DD-r2SCAN + one-dimensional multiphonon theory with HSE06 coupling predicts that interstitial H next to interstitial O in 4H-SiC [P63mc] (net spin 1 μB at charge 0 and 0 μB at charge -1, in a metastable form at charge 0) (remark: one charge is never the lowest (negative U); from an extrapolated curve; other routes probably dominate; such values missed their lab check badly, and real capture can be far faster) has a direct MPE hole capture cross section at 300 K (initial charge -1) of 5.6e-15 cm².
HSE06 + one-dimensional multiphonon theory gives the H–O complex (H(i)–O(i)) in monoclinic HfO2 [P21/c] (N↑ − N↓ equivalent to 1 μB at q = -2 and 0 μB at q = -3, higher-lying local minimum at q = -2) (remark: one charge is never the lowest (negative U); the pair isn't bound at some charges; such values missed their lab check badly, and real capture can be far faster) a direct nonradiative multiphonon electron capture cross section at T = 300 K, initial charge state -2 of 1.7e-19 cm², a direct nonradiative multiphonon electron capture cross section at T = 150 K, initial charge state -2 of 6.2e-21 cm², a direct nonradiative multiphonon electron capture cross section at T = 450 K, initial charge state -2 of 8.9e-19 cm², a Cn (300 K, direct multiphonon capture, defect charge q = -2 before capture) of 1.6e-12 cm³/s and a local Arrhenius activation energy of the electron-capture cross-section σn at about 300 K, trap charge -2 before capture of 0.11 eV.
HSE06 + one-dimensional multiphonon theory predicts that Bi on Si's site next to interstitial Si in diamond cubic Si [Fd-3m] (net spin 0 μB at charge +1 and 1 μB at charge 0, in a metastable form at charge 0) (remark: from an extrapolated curve; such values missed their lab check badly, and real capture can be far faster) has a direct nonradiative multiphonon electron capture cross section at T = 300 K, initial charge state +1 of 1.8e-14 cm², a direct nonradiative multiphonon electron capture cross section at T = 150 K, initial charge state +1 of 1.3e-14 cm², a direct nonradiative multiphonon electron capture cross section at T = 450 K, initial charge state +1 of 1.9e-14 cm², a Cn (300 K, direct multiphonon capture, defect charge q = +1 before capture) of 3.7e-07 cm³/s and a local Arrhenius activation energy of the electron-capture cross-section σn at about 300 K, trap charge +1 before capture of 0.01 eV.
DD-r2SCAN + one-dimensional multiphonon theory with HSE06 coupling gives the As–F complex (As(N)–F(N)) in GaN (N↑ − N↓ equivalent to 0 μB at q = +2 and 1 μB at q = +1, higher-lying local minimum at q = +2) (remark: one charge is never the lowest (negative U); one vibration describes it poorly; such values missed their lab check badly, and real capture can be far faster) a direct MPE hole capture cross section at 300 K (initial charge +1) of 1.2e-21 cm².